transition-state theory on optB88-vdW//r²SCAN+rVV10 gives the reaction O-H* + AlMe2(OiPr) → O-AlMe(OiPr)* + CH4 (AlMe2(OiPr) = isopropoxodimethylaluminium) on a-SiO$_2$ (4.1 OH/nm²) (supercell area 1.45 nm², p$_{gas}$ = 10 Pa) (remark: r2SCAN+rVV10 missed its lab check on sticking probabilities; one patch of a glass that a learned potential made; the adsorbed and transition states count from slightly different forms of the surface; the slab has a lower form; with estimated vibrations) a log10 of the rate constant of the reaction from the adsorbed state in s⁻¹ (250 °C) of 5.1. B3LYP-D4/C-PCM with no outer waters predicts that aqueous [Pb(NH2OH)(OH)(H2O)4]⁺ (distorted pentagonal pyramidal, singlet, ligand bound by 1 amine N, protonated at O on N; ligand, in any protonation state: hydroxylamine) has a bond length from Pb to the ligand's amine N of 2.619 Å, a bond length from Pb to hydroxide of 2.266 Å, a shortest bond length from Pb to water of 2.654 Å and a longest bond length from Pb to water of 2.929 Å. a mean-field microkinetic model on rev-vdW-DF2 (worse than guessing on published processes) predicts that thermal ALD of Al3Sc on Al/Sc-terminated Al3Sc(111) from Sc(N(CH3)2)3, then AlH3(N(CH3)3) (doses: 10 Pa for 2 s then 100 Pa for 10 s, with 5 s purges) (remark: this model missed its lab check; growth from the precursor alone may be false; the model has no sink for the precursor's carbon, so any that stays limits growth; saturation is unsure, as dense layers rebuild the surface; the cycles deposit an excess of the co-reactant's metal, with solid AlN favoured; the co-reactant alone keeps depositing its own metal) has a net Al growth per cycle (100 °C) of 230000 atoms/nm² and a net Sc growth per cycle (100 °C) of 0.011 atoms/nm². rev-vdW-DF2 predicts that substitutional Ag at a top-layer Si site of the Si-terminated CoSi$_2$(111) surface has a height of Ag above the clean surface's top atoms of 0.63 Å, a displacement of Ag from the lattice site of 0.63 Å, a distance from Ag to the nearest Co of 2.56 Å, a distance from Ag to the nearest Si of 3.03 Å, a Bader charge of Ag of 0.01 e and a largest displacement of a host atom of 0.04 Å. PBEsol on HSE06 geometries gives interstitial C next to interstitial H in 4H-SiC [P63mc] (4H polytype, charge 0, spin 1/2, about Cs symmetry, nucleus: Si with 4 C at 1.77 to 1.89 Å, 1.77 Å from the atom with the most spin) a net spin on the atom (in its Voronoi cell) of 0.012 electrons. PBEsol predicts that the polar Pca2₁ phase of ZrO$_2$ with 6.25 cat.% Ge ((001) film, -2% biaxial strain, one Zr$_{30}$Ge$_2$O$_{64}$ SQS) (remark: not checked against measurements) has a mean static permittivity (at fixed strain) of 25.5, a static permittivity normal to the film (at fixed strain) of 29.8, a mean optical permittivity of 5.48, a static permittivity along the long axis a (at fixed strain) of 20.5, a static permittivity along b (at fixed strain) of 26.3 and a static permittivity along the polar axis c (at fixed strain) of 29.8. a collision-limit estimate on r²SCAN-D4//PBE0-D3(BJ) predicts that the gas-phase reaction Co(CO)2(NO)(SMe2) → Co(CO)2(NO) + Me2S (remark: not checked against measurements; the program warned about an electronic state) has a log10 of an upper bound on the high-pressure rate constant in s⁻¹ (200 °C) of 3.3, a log10 of an upper bound on the high-pressure rate constant in s⁻¹ (300 °C) of 6.0 and a log10 of an upper bound on the high-pressure rate constant in s⁻¹ (400 °C) of 7.8. transition-state theory on ωB97M-V//r²SCAN+rVV10 gives the reaction O-H* + SiMe3(NEt2) → O-SiMe3* + HNEt2 (SiMe3(NEt2) = (diethylamino)trimethylsilane) on a-Al$_2$O$_3$ (7.2 OH/nm²) (supercell area 1.11 nm², p$_{gas}$ = 10 Pa) (remark: r2SCAN+rVV10 missed its lab check on sticking probabilities; one patch of a glass that a learned potential made; the slab has a lower form) a Arrhenius activation energy of the reaction from the adsorbed state (250 °C) of 0.92 eV, a log10 of the rate constant of the reaction from the adsorbed state in s⁻¹ (250 °C) of 2.2, a log10 of the reverse rate constant in s⁻¹ (250 °C) of -2.1 and a log10 of the reaction probability per collision (250 °C) of -6.9. ωB97M-V//PBE0-D3(BJ) gives the gas-phase reaction RhF3 → RhF2 + F (remark: not checked against measurements; unsure, as CCSD(T) disagrees) a bond dissociation enthalpy at 298 K of 234.0 kJ/mol, a Gibbs energy of reaction at 298 K and 1 bar of 200 kJ/mol, a Gibbs energy of reaction at 500 K and 1 bar of 177 kJ/mol and a Gibbs energy of reaction at 700 K and 1 bar of 154 kJ/mol. r2SCAN gives monoclinic (P21/c) HfO2 with Ti on 6.25% of the cation sites (clamped to the polar phase's (001) plane at -3% biaxial strain, in its own lowest orientation, one quasi-random Hf30Ti2O64 cell) (remark: not checked against measurements) an energy relative to the polar Pca21 film of -60.3 meV per formula unit. optB88-vdW//r²SCAN+rVV10 predicts that HfCl4 adsorbed on a full inhibitor layer of trichloro(propyl)silane (bound by Si(nPr)Cl3 → SiC3H7* + 3 Cl*; 1.3 per nm²), less one molecule per cell, on clean (110) surface of tungsten (lateral cell area: 1.48 nm²) (remark: not checked against measurements) has a molecular adsorption energy (negative if bound) of -2.75 eV. transition-state theory on rev-vdW-DF2//r²SCAN+rVV10 predicts that the reaction Ge (second layer) + Si (top layer) → Ge (top layer) + Si (second layer) (direct exchange between the top two layers; the two bonded atoms swap places directly, with no adatom or vacancy to help) on 2×1-reconstructed clean Si(001) surface at +1.5% biaxial in-plane strain (2.44 nm² slab cell) (remark: not checked against measurements; a bare dimer is flat rather than buckled in some state; a higher saddle may lie on the way; its electronic state is in doubt; on this stretched face a flat dimer may be lower) has a log10 of the rate constant of crossing the barrier in s⁻¹ (400 °C) of 1.7, a log10 of the rate constant of crossing the barrier in s⁻¹ (600 °C) of 4.4, a log10 of the rate constant of crossing the barrier in s⁻¹ (800 °C) of 6.1 and a log10 of the rate constant of crossing the barrier in s⁻¹ (1000 °C) of 7.3. PBEsol ΔSCF on r²SCAN+rVV10 geometries gives a C atom (in C2H5; bonded to 2 H and C, and to 2 Ru of the surface) of reacted ZnEt2 (split into C2H5Zn (on Ru) and C2H5 (on Ru)) on clean RuAl(110) (adsorption density 1.00 nm⁻²) (remark: its lab check passed, but had no case like this; other products may be lower) a core-level C 1s binding energy (from the Fermi level, calibrated to one measured line) of 284.80 eV. r²SCAN with HSE06 band edges predicts that $\mathrm{Mg_{i}}$ in cubic boron nitride (remark: a further charge may be stable; a lower state may be missing) has a highest stable charge of 2 e and a lowest stable charge of 0.00 e. PBEsol predicts that Ti_Si-V_Si pair in titanium monosilicide [#62] (remark: not checked against measurements) has a binding energy (positive if they attract) (Si vacancy and Ti on Si's site) of 0.87 eV. LDA on r²SCAN+rVV10 geometries gives a slab model of the orthorhombic Pca21 ZrO$_2$ (101) surface (free-standing, 8 cation layers) (c as the polar axis, uptake of 3 NH$_3$ per surface in a 37 Å² cell) (remark: not checked against measurements; includes the effect of the field from its faces' net charge; it may have no barrier to the lower form; only metastable) an excess energy per surface area (mean of both faces, relative to the crystal and free NH3 at 0 K) of 0.287 J/m², an energy relative to the bulk monoclinic (P21/c) phase and free NH3 at 0 K of 123.1 meV per cation and an energy change from the bare film (per NH3 taken up, negative if favorable) of -1.339 eV. r²SCAN+rVV10 predicts that the reaction Ge-H* + SiCl4 → Ge-SiCl3* + HCl (ligand exchange on a hydrogen-ended surface) on Ge(100)-(2×1), with one H on each dimer atom (1.28 nm² cell) (remark: not checked against measurements) has an adsorption energy before reaction (negative if bound) of -0.33 eV, a reaction energy (from the separated reactants to the separated products) of 0.29 eV, a reaction energy (from the separated reactants to the adsorbed products, before desorption) of 0.11 eV and a desorption energy of the gaseous product of 0.18 eV. r²SCAN + Boltzmann transport with a constant mean free path gives η-Ni$_2$Nb$_3$Si (r2SCAN-relaxed structure) (remark: this method missed its lab check; may not be converged) an apparent carrier density from the size of the mean Hall coefficient at 295 K of 1.05 ×10²² cm⁻³ and a Hall mobility at 295 K per nm of mean free path of 2.19 cm²/(V s). HSE06 + Boltzmann transport with a constant mean free path gives OsSc$_3$C$_4$ [#12] (r2SCAN-relaxed structure, b < c < a) (remark: not checked against measurements) a transverse orbital magnetoresistance Δρ/ρ (averaged over three axes, with field times mean free path at 100 T nm) of 1.9 %, a transverse orbital magnetoresistance Δρ/ρ (averaged over three axes, with field times mean free path at 1000 T nm) of 52 %, a longitudinal orbital magnetoresistance Δρ/ρ (averaged over three axes, with field times mean free path at 100 T nm) of 1.1 % and a longitudinal orbital magnetoresistance Δρ/ρ (averaged over three axes, with field times mean free path at 1000 T nm) of 20 %. B2GP-PLYP-D3(BJ)//ωB97X-D3(BJ) gives the gas-phase dissociative ionization e⁻ + BCl2(dmae) → BCl(dmae) + Cl⁺ + 2 e⁻ (dmae: 2-dimethylaminoethoxo) (remark: not checked against measurements) a thermochemical threshold energy at 0 K of 17.98 eV. optB88-vdW on rev-vdW-DF2 geometries predicts that an ordered monolayer of the phosphonic acid C8H19O3P (R-PO(OH)2 → RPO3H* + ½ H2, R = octyl) on bare Mo(110) (3.58 molecules per nm², 1 per cell) (remark: not checked against measurements) has a reaction energy per molecule (from the uncoated surface and the gas, negative if favourable) of -3.62 eV. r²SCAN+rVV10 gives a free-standing (-101) film of 12 cation layers cut from monoclinic (P21/c) Hf0.5Zr0.5O2 (Hf and Zr in alternate planes, bare) (remark: not checked against measurements) a mean cation Bader charge in cation layer 1 (counted from the surface, mean of both faces) of 2.58 e, a mean cation Bader charge in cation layer 2 (counted from the surface, mean of both faces) of 2.66 e, a mean cation Bader charge in cation layer 3 (counted from the surface, mean of both faces) of 2.66 e, a mean cation Bader charge in cation layer 4 (counted from the surface, mean of both faces) of 2.66 e, a mean cation Bader charge in cation layer 5 (counted from the surface, mean of both faces) of 2.66 e and a mean cation Bader charge in cation layer 6 (counted from the surface, mean of both faces) of 2.66 e. ωB97X-D3(BJ) gives gaseous BaCl2⁺ (doublet, cation of: barium dichloride) a zero-point energy of 0.045 eV. HSE06 on r²SCAN geometries gives an O atom (bonded to 3 In and 1 Zn at 2.01 to 2.23 Å) in amorphous indium gallium zinc oxide with an atomic ratio of In:Ga:Zn = 3:2:1 (sample 2, generated by quenching, no defect introduced) (remark: such values missed their lab check; a learned potential made the glass) a quadrupole coupling C_Q of ¹⁷O of 4.13 MHz. HSE06 on r²SCAN geometries gives a Zn atom (bonded to 4 O; 2.51 Å from the defect) at an O vacancy holding one H (charge +1; as H on metal; the missing O was bonded to 3 In and 1 Zn; nearest metals In at 2.0 Å, In at 2.3 Å, In at 2.5 Å, Zn at 2.6 Å and Zn at 2.6 Å) in a-In-Zn-O (cation ratio In:Zn = 1:1) (remark: such values missed their lab check; a learned potential made the glass) a quadrupole coupling C_Q of ⁶⁷Zn of 40.4 MHz. rev-vdW-DF2//r²SCAN+rVV10 predicts that the reaction Sc* + 3 F* + Hacac(g) → Sc vacancy + ScF2(acac)(g) + HF(g) at a top Sc atom (originally bonded to 5 F) on ScF$_3$(100), fivefold site (lateral cell area of 1.62 nm²) (remark: r2SCAN+rVV10 missed its lab check on which materials etch; the vacancy's form may be peculiar to r2SCAN+rVV10) has an overall reaction energy per atom removed of 4.23 eV. PBEsol on rescaled r²SCAN geometries gives a free-standing 0.69 nm thick (111) film of Al [Fm-3m] (3 atomic layers, with 7.3 H atoms/nm² adsorbed in an ordered layer on the top face, 300 K, current along [10-1]) (remark: not checked against measurements) a ballistic conductance per width (Fermi level shifted by -0.2 eV) of 7.44 G₀/nm, a ballistic conductance per width (Fermi level shifted by -0.1 eV) of 8.35 G₀/nm, a ballistic conductance per width (Fermi level shifted by +0.1 eV) of 7.73 G₀/nm and a ballistic conductance per width (Fermi level shifted by +0.2 eV) of 8.26 G₀/nm. DD-RSH-CAM predicts that $\mathrm{W_{Al}}$ in zinc-blende aluminum phosphide has a distance from the W atom to its nearest neighbour, P (charge -1) of 2.34 Å and a displacement of the W atom from the lattice site (charge -1) of 0.06 Å. RPBE on rescaled rev-vdW-DF2 geometries predicts that inward diffusion of N at the Al-terminated Al3Ta(110) surface (1.4 N atoms/nm², from its most stable site on the surface to that up to 2.15 Å deep) (remark: not checked against measurements; a lower route may have been missed) has an overall barrier (without zero-point energy) of 1.94 eV. binary-encounter-Bethe (BEB) theory on Hartree-Fock orbitals with an ωB97M-V threshold gives gaseous SiH3SiH (name: silylsilylene) (remark: not checked against measurements) a total electron-impact ionization cross section at 10 eV of 0.366 Å², a total electron-impact ionization cross section at 12 eV of 1.06 Å², a total electron-impact ionization cross section at 15 eV of 2.54 Å², a total electron-impact ionization cross section at 20 eV of 4.83 Å², a total electron-impact ionization cross section at 30 eV of 7.63 Å² and a total electron-impact ionization cross section at 50 eV of 9.03 Å². B2GP-PLYP-D3(BJ)//ωB97X-D3(BJ) gives the CF$_3$⁻ + OH channel of dissociative attachment to CF$_3$OH in the gas phase (parent molecule: trifluoromethanol) (remark: not checked against measurements) a thermochemical threshold energy at 0 K of 3.09 eV. rev-vdW-DF2 predicts that the NH$_3$ adlayer on the Si-terminated Mo$_5$Si$_3$(110) surface (simulation cell of 1.01 nm² in the surface plane) (remark: not checked against measurements) has a mean adsorption energy per adsorbate (negative if bound) (1.0 per nm²) of -0.92 eV, a mean adsorption energy per adsorbate (negative if bound) (2.0 per nm²) of -0.87 eV, a mean adsorption energy per adsorbate (negative if bound) (3.0 per nm²) of -0.82 eV, a mean adsorption energy per adsorbate (negative if bound) (4.0 per nm²) of -0.63 eV and a mean adsorption energy per adsorbate (negative if bound) (5.0 per nm²) of -0.48 eV.